crystal & space group & system & theory & remark & result \\
\hline
HfPt3S2Se6 & Cm & neutral Se-on-S antisite (next to 1 Hf and 2 Pt), 24-atom cell & rVV10 & doubtful: it relaxed to a cell whose proportions differ from the given one's by over 8% & electronic DOS in a window of about ±0.4 eV centered on the Fermi energy 0.191 states/eV per atom \\
NbSi7C8 & P-4m2 & neutral Si vacancy (site 3 of 3), 64-atom cell & GFN1-xTB (tight binding) & - & electronic DOS in a window of about ±0.4 eV centered on the Fermi energy 0.307 states/eV per atom \\
La2GaAl7 & P4mm & neutral Ga interstitial, 30-atom cell & HSE06 & - & electronic DOS in a window of about ±0.4 eV centered on the Fermi energy 0.398 states/eV per atom \\
HfRhNi$_{2}$ & P4/mmm, #123 & cobalt substitutional on rhodium, 1 of 8 replaced & r²SCAN & - & electronic DOS in a window of about ±0.4 eV centered on the Fermi energy 0.514 states/eV per atom; spin polarization near the Fermi level -52.09 %; net spin magnetization integrated over the cell 5.454 Bohr magnetons; maximum site-projected spin moment 1.391 Bohr magnetons \\